DFT results

Formula, System, Method, Remark, ΔBE(Zr 3d5/2) vs. the substrate peak [eV]
hydroxylated (-111) surface of monoclinic ZrO2 with 4.5 bridging OH groups per nm², "surface Zr atom (bonded to 6 O, and to N of the adsorbate; 1.3 Å below the adsorbate-free surface's top heavy atom) beside intact adsorbed BuNH2, at a coverage of 0.75/nm²", PBEsol ΔSCF on r2SCAN+rVV10 geometries, "its lab check passed, but had no case like this; a bond of the surface opens; less sure for a transition metal in a compound", 0.18